Computed values

Ca2Pt2Cd in Immm by PBEsol + Boltzmann transport (remark: the same calculation in r2SCAN missed its lab check) => ρ<sub>a</sub>(673 K), phonon-limited 19.8 μΩ·cm, phonon-limited electrical resistivity along b at 673 K 24.4 μΩ·cm, ρ<sub>ph</sub> along the c axis at 673 K 31.0 μΩ·cm, directionally averaged electron-phonon resistivity at 673 K 24.3 μΩ·cm